Simulation summary

Task: estimate the HSE06 + one-dimensional multiphonon theory result for As at the N position in β-Si₃N₄ (on the N site with 3 Si neighbours at a mean 1.74 Å, net spin 0 μB at charge -2 and 1 μB at charge -3) (remark: it has rearranged away from the named sites; one charge is never the lowest (negative U); the repulsion is overstated; such values missed their lab check badly, and real capture can be far faster).
Answer: direct multiphonon capture cross-section at 300 K (electron capture at charge -2) 1e-21 cm², direct multiphonon capture cross-section at 150 K (electron capture at charge -2) 4.5e-24 cm², direct multiphonon capture cross-section at 450 K (electron capture at charge -2) 1.1e-20 cm², direct multiphonon capture coefficient at 300 K (electron capture at charge -2) 1.4e-14 cm³/s and activation energy of the capture cross-section near 300 K (electron capture at charge -2) 0.17 eV

Q: What does HSE06 + one-dimensional multiphonon theory give for Na at the Hf position in baddeleyite-type HfO₂ (net spin 1 μB at charge 0 and 0 μB at charge -1, in a metastable form at charge -1) (remark: the carrier changes its orbital on the way; one vibration describes it poorly; the host also self-traps holes; from an extrapolated curve; near or past the s-wave limit, so it only shows fast capture; such values missed their lab check badly, and real capture can be far faster)?
A: The direct multiphonon capture cross-section at 300 K (hole capture at charge -1) is 4e-12 cm², the direct multiphonon capture cross-section at 150 K (hole capture at charge -1) is 8.8e-12 cm², the direct multiphonon capture cross-section at 450 K (hole capture at charge -1) is 2.4e-12 cm², the direct multiphonon capture coefficient at 300 K (hole capture at charge -1) is 2.6e-05 cm³/s and the activation energy of the capture cross-section near 300 K (hole capture at charge -1) is -0.03 eV.

Q: What does r2SCAN + one-dimensional multiphonon theory with HSE06 coupling give for the complex formed by Mg at the Zn position and an O monovacancy in InGaZnO₄ in P2/m (with its cations ordered, on the O site with 3 In + 1 Zn neighbours at a mean 2.12 Å, net spin 1 μB at charge +1 and 0 μB at charge 0, in a metastable form at charge 0) (remark: one charge is never the lowest (negative U); the pair isn't bound at some charges; such values missed their lab check badly, and real capture can be far faster)?
A: The direct multiphonon capture cross-section at 300 K (hole capture at charge 0) is 2.8e-18 cm².

Task: estimate the r2SCAN + one-dimensional multiphonon theory with HSE06 coupling result for Li at the Zr position in m-ZrO₂ (net spin 1 μB at charge 0 and 0 μB at charge -1) (remark: such values missed their lab check badly, and real capture can be far faster).
Answer: direct multiphonon capture cross-section at 300 K (electron capture at charge 0) 1.1e-22 cm²

Task: estimate the HISS + one-dimensional multiphonon theory with HSE06 coupling result for Y at the Si position in quartz (SiO₂) in P3₂21 (net spin 1 μB at charge 0 and 0 μB at charge -1) (remark: it has rearranged away from the named sites; one vibration describes it poorly; the carrier changes its orbital on the way; from an extrapolated curve; other routes probably dominate; near or past the s-wave limit, so it only shows fast capture; such values missed their lab check badly, and real capture can be far faster).
Answer: direct multiphonon capture cross-section at 300 K (hole capture at charge -1) 1.8e-14 cm²

Task: estimate the DD-r2SCAN + one-dimensional multiphonon theory with HSE06 coupling result for C at the N position in w-AlN (net spin 0 μB at charge +3 and 1 μB at charge +2) (remark: one charge is never the lowest (negative U); a lower electronic state was found; the spin is unsure; the repulsion is overstated; such values missed their lab check badly, and real capture can be far faster).
Answer: direct multiphonon capture cross-section at 300 K (hole capture at charge +2) 6.8e-24 cm²

Q: What does r2SCAN + one-dimensional multiphonon theory with HSE06 coupling give for a N interstitial in 4H-SiC in P6₃mc (net spin 1 μB at charge 0 and 0 μB at charge -1, in a metastable form at charge 0) (remark: other routes probably dominate; depends on where the coupling is taken; such values missed their lab check badly, and real capture can be far faster)?
A: The direct multiphonon capture cross-section at 300 K (hole capture at charge -1) is 3.6e-16 cm².

Q: What does HSE06 + one-dimensional multiphonon theory give for C at the O position in monoclinic Ga₂O₃ (on the O site with 3 Ga neighbours at a mean 1.91 Å, net spin 0 μB at charge +2 and 1 μB at charge +1, in a metastable form at charge +1) (remark: one charge is never the lowest (negative U); the host also self-traps holes; the repulsion is overstated; such values missed their lab check badly, and real capture can be far faster)?
A: The direct multiphonon capture cross-section at 300 K (hole capture at charge +1) is 3e-24 cm², the direct multiphonon capture cross-section at 450 K (hole capture at charge +1) is 9.8e-23 cm², the direct multiphonon capture coefficient at 300 K (hole capture at charge +1) is 1.8e-17 cm³/s and the activation energy of the capture cross-section near 300 K (hole capture at charge +1) is 0.22 eV.

Task: estimate the HSE06 + one-dimensional multiphonon theory result for Mn at the Zn position in wurtzite ZnO in P6₃mc (net spin 3 μB at charge +2 and 4 μB at charge +1) (remark: from an extrapolated curve; other routes probably dominate; such values missed their lab check badly, and real capture can be far faster).
Answer: direct multiphonon capture cross-section at 300 K (electron capture at charge +2) 3.2e-20 cm², direct multiphonon capture cross-section at 150 K (electron capture at charge +2) 2.2e-20 cm², direct multiphonon capture cross-section at 450 K (electron capture at charge +2) 6.3e-20 cm², direct multiphonon capture coefficient at 300 K (electron capture at charge +2) 7.5e-13 cm³/s and activation energy of the capture cross-section near 300 K (electron capture at charge +2) 0.04 eV

Q: What does HISS + one-dimensional multiphonon theory with HSE06 coupling give for P at the O position in sapphire (Al₂O₃) (net spin 0 μB at charge +3 and 1 μB at charge +2, in a metastable form at charge +2) (remark: it has rearranged away from the named sites; one charge is never the lowest (negative U); one vibration describes it poorly; other routes probably dominate; depends on where the coupling is taken; such values missed their lab check badly, and real capture can be far faster)?
A: The direct multiphonon capture cross-section at 300 K (electron capture at charge +3) is 1.6e-21 cm².

Q: What does HISS + one-dimensional multiphonon theory with HSE06 coupling give for a Si monovacancy in hafnon (HfSiO₄) (net spin 4 μB at charge +2 and 3 μB at charge +1, in a metastable form at charge +1) (remark: the same atoms are lower as another defect; depends on where the coupling is taken; such values missed their lab check badly, and real capture can be far faster)?
A: The direct multiphonon capture cross-section at 300 K (hole capture at charge +1) is 1e-21 cm².

Task: estimate the r2SCAN + one-dimensional multiphonon theory with HSE06 coupling result for the complex formed by a substitutional Te dopant and a Si vacancy in Si-I (net spin 1 μB at charge +1 and 2 μB at charge 0) (remark: the spin is unsure; the carrier changes its orbital on the way; from an extrapolated curve; other routes probably dominate; such values missed their lab check badly, and real capture can be far faster).
Answer: direct multiphonon capture cross-section at 300 K (electron capture at charge +1) 2.4e-16 cm²

Task: estimate the DD-r2SCAN + one-dimensional multiphonon theory with HSE06 coupling result for a substitutional N dopant in diamond-cubic Ge in Fd-3m (net spin 1 μB at charge 0 and 0 μB at charge -1, in a metastable form at charge 0) (remark: from an extrapolated curve; such values missed their lab check badly, and real capture can be far faster).
Answer: direct multiphonon capture cross-section at 300 K (hole capture at charge -1) 6.9e-14 cm²

Task: estimate the HISS + one-dimensional multiphonon theory with HSE06 coupling result for Ni on Si's site in zinc-blende SiGe in F-43m (an ordered alloy, net spin 1 μB at charge -1 and 2 μB at charge -2) (remark: the spin is unsure; the carrier changes its orbital on the way; other routes probably dominate; such values missed their lab check badly, and real capture can be far faster).
Answer: direct multiphonon capture cross-section at 300 K (electron capture at charge -1) 4.6e-24 cm²

Q: What does DD-r2SCAN + one-dimensional multiphonon theory with HSE06 coupling give for Ga on the N site in wurtzite GaN (net spin 2 μB at charge +2 and 3 μB at charge +1) (remark: the carrier changes its orbital on the way; from an extrapolated curve; such values missed their lab check badly, and real capture can be far faster)?
A: The direct multiphonon capture cross-section at 300 K (hole capture at charge +1) is 2.2e-21 cm².